{"formula": "CuGeON", "sg": "Pmc2₁, no. 26", "xc": "HSE06", "theoretical Eg [eV]": 2.3}
{"formula": "InNi₂Y₂", "sg": "Cmmm, no. 65", "case": "(061) face, spin-unpolarized", "xc": "r2SCAN", "WF [eV]": 3.5}
{"formula": "La7PBr12", "sg": "R-3", "xc": "r2SCAN+rVV10", "average volume per atom [Å³ per atom]": 34}
{"formula": "CdKGeAs₂", "sg": "P-1, no. 2", "xc": "HSE06", "theoretical min. direct gap [eV]": 1.44}
{"formula": "Ca4Ni3In16", "sg": "Pmm2", "xc": "r2SCAN", "formation energy per atom [eV/atom]": -0.4}
{"formula": "β-sodium vanadium trioxide", "sg": "Pnma, no. 62", "xc": "a fit to the RPA's screening (on r2SCAN's bands)", "screening wave vector [Å⁻¹]": 1.29}
{"formula": "ordered Mg₀.₇₅Zn₀.₂₅S", "sg": "P-43m, no. 215", "xc": "derived from AMSET without the carriers' screening of phonons (r2SCAN's bands fitted to HSE06's, with spin-orbit coupling), and from the phonons' Boltzmann equation (r2SCAN+rVV10)", "maximum n-type thermoelectric figure of merit at 900 K (κL scaled from 300 K)": 0.059}
{"formula": "perovskite TiGdO₃", "case": "gap: own, wavelength: 193, period: 100, width: 30, height: 150", "xc": "r2SCAN+rVV10, with independent particles", "thin-film refractive index (n) at λ = 193 nm": 2.26, "extinction coefficient κ of the film at a wavelength of 193 nm": 0.78}